compound & space group & method & ΔHf [eV atom⁻¹] \\
\hline
Ag8V7MoF48 & C2/m, monoclinic & r2SCAN meta-GGA & -2.52 \\